{"formula": "one adsorbed Si atom on an Al(100) substrate", "xc": "transition-state theory on r2SCAN+rVV10", "remark": "this method missed its lab check on barriers; the prefactor is assumed, and may be tenfold off", "adatom-surface atom exchange rate per path at 25 °C [s⁻¹]": 240, "adatom-surface atom exchange rate per path at 100 °C [s⁻¹]": 28000, "adatom-surface atom exchange rate per path at 250 °C [s⁻¹]": 6.6e+06, "adatom-surface atom exchange rate per path at 400 °C [s⁻¹]": 1.4e+08}
{"formula": "single Co adatom on a single pseudomorphic layer of Cu on Rh(111)", "xc": "transition-state theory on PBEsol", "remark": "not checked against measurements; the added element's arrangement is assumed; the prefactor is assumed, and may be tenfold off", "adatom-surface atom exchange rate per path at 25 °C [s⁻¹]": 1.4e+09, "adatom-surface atom exchange rate per path at 100 °C [s⁻¹]": 6.6e+09, "adatom-surface atom exchange rate per path at 250 °C [s⁻¹]": 3.8e+10, "adatom-surface atom exchange rate per path at 400 °C [s⁻¹]": 9.8e+10}
{"formula": "single Cu adatom on the Ta(110) surface whose outermost layer is one-quarter Mg", "xc": "transition-state theory on r2SCAN+rVV10", "remark": "not checked against measurements; the added element's arrangement is assumed; the prefactor is assumed, and may be tenfold off", "adatom-surface atom exchange rate per path at 25 °C [s⁻¹]": 2.8e-05, "adatom-surface atom exchange rate per path at 100 °C [s⁻¹]": 0.072, "adatom-surface atom exchange rate per path at 250 °C [s⁻¹]": 560, "adatom-surface atom exchange rate per path at 400 °C [s⁻¹]": 81000}
{"formula": "a single Al adatom on Cu(110) under 1.5% of biaxial tension", "xc": "transition-state theory on r2SCAN+rVV10", "remark": "not checked against measurements; the prefactor is assumed, and may be tenfold off", "adatom-surface atom exchange rate per path at 25 °C [s⁻¹]": 5.9e+08, "adatom-surface atom exchange rate per path at 100 °C [s⁻¹]": 3.4e+09, "adatom-surface atom exchange rate per path at 250 °C [s⁻¹]": 2.4e+10, "adatom-surface atom exchange rate per path at 400 °C [s⁻¹]": 7.3e+10}